Simulation summary

When La4ZnIn3(100) (P4/mmm, tetragonal) (terminated by ZnIn3 over 4 La and, on the other side, terminated by 4 La over ZnIn3) is calculated with r²SCAN, the mean surface energy is 1.11 J/m² and the mean tensile surface stress averaged over directions is 0.7 N/m.

We ran r²SCAN on the (001) surface of Ta3AlC (Cmcm) (ending in TaAl over Ta and, on the other side, ending in Ta over C) and found that its mean surface energy is 2.56 J/m² and its mean tensile surface stress averaged over directions is 4.1 N/m.

We ran r²SCAN on Zr2FeNiIr2Al2(101) (P-4m2, tetragonal) (terminated by a half-occupied layer of FeNi over 2 Zr and, on the other side, terminated by a half-occupied layer of FeNi over 2 Al) and found that its mean surface energy is 2.02 J/m² and its mean tensile surface stress averaged over directions is 1.9 N/m.

When FeTi4S8(001) (C2/m, monoclinic) (terminated by 2 S over FeTi2 and, on the other side, terminated by 2 S over 2 Ti) is calculated with r²SCAN, the mean surface energy is 0.60 J/m² and the mean tensile surface stress averaged over directions is 0.6 N/m.